First-principles data

We ran r2SCAN+U on AgNiNpO6 (space group P-31c) and found that its μ_0M is 0.008 T and its spin polarisation P(E_F) is 12 %.
When NaCeVO5 (space group C2/c, No. 15) is calculated with r2SCAN shifted to the HSE06 gap, the n (λ = 589 nm, E nearly ⊥ bc) is 1.94, the refractive index n along [010] at λ = 589 nm is 2.00 and the index of refraction at 589 nm for light polarized 8° from the c-axis is 2.11.